First-principles data

At the r2SCAN ΔSCF on r2SCAN+rVV10 geometries level, a C atom (bonded to O and 2 C, and to O of the surface) of intact adsorbed hexafluoroacetylacetone (enol) on surface-hydroxylated m-HfO2(001) (7.6 OH_br/nm²) (coverage 0.95 per nm²) (remark: its lab check passed, but had no case like this; at best metastable, as a reacted form is lower) shows a C 1s core ionization energy (relative to the vacuum level of the surface with no adsorbate, calibrated using one experimental peak) of 294.11 eV.